{"formula": "4H-silicon carbide", "case": "V_Si–O_i, Si k-site, spin moment 1 μB at q = -1, 0 μB at q = -2, not the ground-state structure at q = -1 but a metastable one", "xc": "DFT-r2SCAN", "remark": "the same atoms are lower as another defect", "mass-weighted displacement ΔQ between the charge states (-1/-2) [amu^½ Å]": 0.74, "largest displacement of an atom between the charge states (-1/-2) [Å]": 0.09}
{"formula": "C on Si's site near the interface of nitrided SiO2 on the polar faces of 4H-SiC", "case": "0.9 Å into the amorphous SiO2 from interface 2, the C face, (000-1), of 4H-SiC against nitrided SiO2, at a site bonded to 1 C + 3 O", "xc": "DFT-HSE06", "remark": "one site in one model; a metastable level; includes a wider rearrangement of the stack; its depth differs with its charge; this method missed its lab check; includes rebonding", "mass-weighted displacement ΔQ between the charge states (-1/-2) [amu^½ Å]": 18.4}
{"formula": "diamond cubic Si", "sg": "Fd-3m", "case": "Au on Si's site next to interstitial Si, net spin 1 μB at charge 0 and 0 μB at charge -1, in a metastable form at charge 0", "xc": "DFT-r2SCAN", "remark": "it has rearranged away from the named sites; one charge is never the lowest (negative U)", "mass-weighted displacement ΔQ between the charge states (0/-1) [amu^½ Å]": 16.89, "largest displacement of an atom between the charge states (0/-1) [Å]": 1.14}
{"formula": "α-alumina", "sg": "R-3c", "case": "C_Al, spin magnetic moments of 0 and 1 μB in charge states -1 and -2, respectively, metastable in charge state -1", "xc": "DFT-HSE06", "remark": "it has rearranged away from the named sites; one charge is never the lowest (negative U)", "mass-weighted displacement ΔQ between the charge states (-1/-2) [amu^½ Å]": 6.18, "largest displacement of an atom between the charge states (-1/-2) [Å]": 0.95}
{"formula": "ferroelectric orthorhombic hafnium oxide", "case": "N_O, O site with 3 Hf ligands, mean bond length 2.10 Å, net spin moment 1 μB when the charge is +2 and 0 μB when it is +1, metastable geometry at charge +2", "xc": "DFT-r2SCAN", "mass-weighted displacement ΔQ between the charge states (+2/+1) [amu^½ Å]": 3.11, "largest displacement of an atom between the charge states (+2/+1) [Å]": 0.25}
{"formula": "beta-gallium oxide", "sg": "C2/m", "case": "C_O–V_O, on O bonded to 3 Ga at 1.91 Å on average and O bonded to 4 Ga at 2.01 Å on average, magnetization 0 μB per cell at charge 0 and 1 μB per cell at charge -1", "xc": "DD-r2SCAN", "remark": "one charge is never the lowest (negative U)", "mass-weighted displacement ΔQ between the charge states (0/-1) [amu^½ Å]": 9.39, "largest displacement of an atom between the charge states (0/-1) [Å]": 1.06}
{"formula": "GaN (gallium nitride)", "case": "Be_Ga–Zn_Ga, net magnetization 0 μB (q = 0), 1 μB (q = -1)", "xc": "HISS", "remark": "one charge is never the lowest (negative U)", "mass-weighted displacement ΔQ between the charge states (0/-1) [amu^½ Å]": 5.38, "largest displacement of an atom between the charge states (0/-1) [Å]": 0.75}
{"formula": "O vacancy near the interface of Hf0.5Zr0.5O2/SiO2 on Si(001)", "case": "1.0 Å inside the a-SiO2 layer, measured from interface 4 at the lower Si (001) face, site with 2 Si neighbours", "xc": "DFT-HSE06", "remark": "one site in one model; one charge is only metastable; this method missed its lab check; includes rebonding", "mass-weighted displacement ΔQ between the charge states (+1/0) [amu^½ Å]": 11.0}
{"formula": "low quartz (silica)", "case": "C_Si–Ge_Si, net magnetization 1 μB (q = -1), 0 μB (q = -2)", "xc": "DFT-r2SCAN", "remark": "one charge is never the lowest (negative U); the same atoms are lower as another defect", "mass-weighted displacement ΔQ between the charge states (-1/-2) [amu^½ Å]": 4.26, "largest displacement of an atom between the charge states (-1/-2) [Å]": 0.34}
{"formula": "ordered Hf0.5Zr0.5O2", "sg": "Pc", "case": "Sb_Hf, net magnetization 0 μB (q = +1), 1 μB (q = 0)", "xc": "DFT-r2SCAN", "remark": "one charge is never the lowest (negative U)", "mass-weighted displacement ΔQ between the charge states (+1/0) [amu^½ Å]": 2.46, "largest displacement of an atom between the charge states (+1/0) [Å]": 0.30}
{"formula": "rhombohedral lanthanum aluminate", "sg": "R-3c", "case": "Ni_Al, net magnetization 1 μB (q = 0), 2 μB (q = -1)", "xc": "DD-r2SCAN", "mass-weighted displacement ΔQ between the charge states (0/-1) [amu^½ Å]": 2.07, "largest displacement of an atom between the charge states (0/-1) [Å]": 0.13}
{"formula": "cubic yttrium oxide", "sg": "Ia-3", "case": "N_O, net magnetization 2 μB (q = +3), 1 μB (q = +2)", "xc": "DFT-r2SCAN", "remark": "it has rearranged away from the named sites; one charge is never the lowest (negative U)", "mass-weighted displacement ΔQ between the charge states (+3/+2) [amu^½ Å]": 2.40, "largest displacement of an atom between the charge states (+3/+2) [Å]": 0.18}
{"formula": "β-silicon nitride", "case": "V_Si–H_i, spin magnetic moments of 0 and 1 μB in charge states -1 and -2, respectively, metastable in charge state -2", "xc": "DD-r2SCAN", "remark": "one charge is never the lowest (negative U)", "mass-weighted displacement ΔQ between the charge states (-1/-2) [amu^½ Å]": 4.06, "largest displacement of an atom between the charge states (-1/-2) [Å]": 0.90}
{"formula": "cubic Sc2O3", "sg": "Ia-3", "case": "vacancy of Sc, on the Sc site with 6 O neighbours at a mean 2.12 Å, net spin 1 μB at charge -2 and 0 μB at charge -3", "xc": "HISS", "remark": "one charge is never the lowest (negative U)", "mass-weighted displacement ΔQ between the charge states (-2/-3) [amu^½ Å]": 2.00, "largest displacement of an atom between the charge states (-2/-3) [Å]": 0.16}
{"formula": "GaAs (gallium arsenide)", "case": "Sb_Ga, net magnetization 1 μB (q = +1), 0 μB (q = 0)", "xc": "DD-r2SCAN", "mass-weighted displacement ΔQ between the charge states (+1/0) [amu^½ Å]": 2.85, "largest displacement of an atom between the charge states (+1/0) [Å]": 0.12}
{"formula": "H interstitial close to the Si(001)/SiO2 interface", "case": "1.2 Å on the Si side of interface 1, coordinated by 2 Si at charge +1 and by 1 Si at charge -1", "xc": "DFT-HSE06", "remark": "one site in one model; this method missed its lab check; includes rebonding", "mass-weighted displacement ΔQ between the charge states (+1/-1) [amu^½ Å]": 5.3}